## CaSn3S4 in Pm
r2SCAN+rVV10 shifted to the HSE06 gap results
589 nm refractive index along an indicatrix axis inclined at 27° to a: 4.20
n(589 nm) at 33° from c: 4.40
refractive index nb at 589 nm: 4.56

## La5B4N9 in Pbcm, No. 57
r2SCAN shifted to the HSE06 gap results
refractive index along the a axis at 589 nm: 2.67
refractive index nb at 589 nm: 2.68
refractive index along the c axis at 589 nm: 2.60

## LaBi3O4Br4 in Amm2
r2SCAN shifted to the HSE06 gap + SOC results
refractive index along the a axis at 589 nm: 2.62
refractive index nb at 589 nm: 2.61
refractive index along the c axis at 589 nm: 2.39

## LiCuNiF6 in P42nm, No. 102
r2SCAN+U shifted to the HSE06 gap results
real part of the refractive index at 589 nm with the electric field perpendicular to c: 2.09
refractive index along the c axis at 589 nm: 1.99

## YbBiGeO5 in Pbca, No. 61
r2SCAN shifted to the HSE06 gap results
refractive index along the a axis at 589 nm: 1.92
refractive index nb at 589 nm: 1.91
refractive index along the c axis at 589 nm: 1.91

## NaTlThCl6 in P-31c, No. 163
r2SCAN+rVV10 shifted to the HSE06 gap results
real part of the refractive index at 589 nm with the electric field perpendicular to c: 1.76
refractive index along the c axis at 589 nm: 1.75

## Na2SrSn3O8 in R3m
r2SCAN shifted to the HSE06 gap results
real part of the refractive index at 589 nm with the electric field perpendicular to c: 1.84
refractive index along the c axis at 589 nm: 1.77

## CoMn3O8 in P63mc, No. 186
r2SCAN+U shifted to the HSE06 gap results
real part of the refractive index at 589 nm with the electric field perpendicular to c: 3.00
refractive index along the c axis at 589 nm: 2.97

## K3CuGe4 in Pmmn
r2SCAN shifted to the HSE06 gap results
refractive index along the a axis at 589 nm: 3.61
refractive index nb at 589 nm: 3.20
refractive index along the c axis at 589 nm: 4.47

## Tl3NbO4 in Imm2, No. 44
r2SCAN shifted to the HSE06 gap results
refractive index along the a axis at 589 nm: 2.29
refractive index nb at 589 nm: 2.30
refractive index along the c axis at 589 nm: 2.27

## SrS3O9 in P21
r2SCAN shifted to the HSE06 gap results
refractive index nb at 589 nm: 1.61
n(589 nm) at 17° from c: 1.64
589 nm refractive index along an indicatrix axis inclined at 19° to a: 1.67

## ZnNpBr6 in P-31m, No. 162
r2SCAN+rVV10 shifted to the HSE06 gap results
real part of the refractive index at 589 nm with the electric field perpendicular to c: 2.00
refractive index along the c axis at 589 nm: 2.10

## YMnW2O8 in P-1, No. 2
r2SCAN+U shifted to the HSE06 gap results
principal refractive index at 589 nm (8° from b): 2.31
n(589 nm) at 37° from c: 2.40
589 nm refractive index along an indicatrix axis inclined at 42° to a: 2.45

## LaF3 in Pnma
r2SCAN shifted to the HSE06 gap results
refractive index along the a axis at 589 nm: 1.59
refractive index nb at 589 nm: 1.58
refractive index along the c axis at 589 nm: 1.56
expt.: LaF3 (P-3c1): refractive index = 1.592 (single crystal, at 1064 nm, in the basal plane, 300 K), refractive index = 1.6487 (at 253.65 nm, along c)

## Ca2LaCuSe4 in Cmcm, No. 63
r2SCAN+rVV10 shifted to the HSE06 gap results
refractive index along the a axis at 589 nm: 2.85
refractive index nb at 589 nm: 2.83
refractive index along the c axis at 589 nm: 2.70

## BaF2 in P-62m
r2SCAN shifted to the HSE06 gap results
real part of the refractive index at 589 nm with the electric field perpendicular to c: 1.57
refractive index along the c axis at 589 nm: 1.56
expt.: BaF2 (Fm-3m): refractive index = 1.46 (at 588 nm), refractive index = 1.42 (at 10000 nm)

## HgGe2Br4 in Cm
r2SCAN+rVV10 shifted to the HSE06 gap results
n(589 nm) at 58° from c: 2.39
589 nm refractive index along an indicatrix axis inclined at 32° to a: 2.75
refractive index nb at 589 nm: 3.27

## BaPrTcN4 in P21/m, No. 11
r2SCAN shifted to the HSE06 gap results
refractive index nb at 589 nm: 2.58
refractive index approximately perpendicular to (001) at a wavelength of 589 nm: 2.60
589 nm refractive index along an indicatrix axis inclined at 3° to a: 2.72

## K2Zn2CrSe4 in C2/m, No. 12
r2SCAN+rVV10 shifted to the HSE06 gap results
refractive index approximately perpendicular to (001) at a wavelength of 589 nm: 2.21
589 nm refractive index along an indicatrix axis inclined at 3° to a: 2.29
refractive index nb at 589 nm: 2.31

## C3H4KN3O4 in C2/m, No. 12
r2SCAN+rVV10 shifted to the HSE06 gap results
n(589 nm) at 24° from c: 1.45
refractive index nb at 589 nm: 1.75
589 nm refractive index along an indicatrix axis inclined at 37° to a: 1.81

## Rb2YbI4 in I4/mmm, No. 139
r2SCAN shifted to the HSE06 gap + SOC results
real part of the refractive index at 589 nm with the electric field perpendicular to c: 1.83
refractive index along the c axis at 589 nm: 1.76

## Ba3SrY8Cu4O20 in Pm
r2SCAN shifted to the HSE06 gap results
refractive index along the a axis at 589 nm: 1.97
refractive index nb at 589 nm: 2.04
refractive index along the c axis at 589 nm: 2.07

## RbDyS2 in R-3m
r2SCAN+rVV10 shifted to the HSE06 gap results
real part of the refractive index at 589 nm with the electric field perpendicular to c: 2.28
refractive index along the c axis at 589 nm: 2.17

## BaAuScTe3 in P21/m, No. 11
r2SCAN+rVV10 shifted to the HSE06 gap results
589 nm refractive index along an indicatrix axis inclined at 35° to a: 3.60
refractive index nb at 589 nm: 3.72
n(589 nm) at 51° from c: 4.24